Simulation summary

compound; space group; functional; remark; theoretical absorption onset relative to the band gap [eV]; photon energy at which the direct absorption coefficient reaches 10 μm⁻¹ [eV]; direct optical absorption coefficient α at λ = 589 nm [per μm]; ideal solar cell efficiency η (thickness L = 0.5 μm, direct absorption) [%]
delta-Tm2S3; P21/m; r²SCAN shifted to the HSE06 gap; 4f levels left out; 0.79; 3.66; 0.00; 4.1
NaSr2CeS4; P2/m; r²SCAN+rVV10 shifted to the HSE06 gap; -; 1.74; 5.15; 0.00; 2.1
K3YPu2Te6; C2/m; r²SCAN+rVV10 shifted to the HSE06 gap; -; 0.17; 3.09; 0.00; 16.1
W2O2(PO4)(P2O7); P-1; r²SCAN+U shifted to the HSE06 gap; -; 0.14; 4.28; 0.00; 8.3
FeInVF6; C2; r²SCAN+U shifted to the HSE06 gap; -; 0.33; 5.32; 0.00; 3.6
Rb2YBiS4; P2/m; r²SCAN shifted to the HSE06 gap+SOC; -; 0.21; 2.84; 0.00; 12.3
ZrTiS4; P2/m; r²SCAN+rVV10 shifted to the HSE06 gap; -; 0.33; 1.83; 21; 22.1
Mg6ZnVO8; P4/mmm; r²SCAN+U shifted to the HSE06 gap; -; 2.61; 5.24; 0.00; 1.3
Zn2P2Se6; R-3; r²SCAN+rVV10 shifted to the HSE06 gap; -; 0.51; 3.20; 0.00; 7.2
Ca2MgPuO6; P21/c; r²SCAN shifted to the HSE06 gap; -; 0.14; 4.24; 0.00; 5.8
LiBaPuO3; P21/m; r²SCAN shifted to the HSE06 gap; -; 0.00; 2.25; 6.6; 29.7
NbTeBr3; P2/c; r²SCAN+rVV10 shifted to the HSE06 gap; -; 0.24; 2.66; 5.4; 23.1